PBE0-D3(BJ)//ωB97X-D3(BJ) gives gaseous MnO2 (name: manganese dioxide) (remark: not checked against measurements; the double hybrid and the other functionals disagree) an anion vertical detachment energy of 2.59 eV.

PBE0-D3(BJ)//ωB97X-D3(BJ) gives gaseous GaH3(NH3) (name: amminetrihydridogallium) (remark: not checked against measurements; the ion is at best metastable) a vertical photodetachment energy of the anion (loosely associated fragments) of 1.17 eV.